First-principles data

hydroxylated monoclinic ZrO2(-111), with 4.5 bridging OH per nm², bis(ethylcyclopentadienyl)ruthenium adsorbed on a full inhibitor layer of butanethiol (bound by BuSH + OH* → C4H9S* + H2O; 3.0 per nm²), less one molecule per cell,, 1.33 nm² cell | r2SCAN+rVV10 | shortest distance from the molecule's H to the surface's Zr: 2.98 Å | height of the precursor's Ru above the undisturbed layer's top heavy atom: -0.9 Å | net Bader charge of the adsorbed molecule: -0.02 e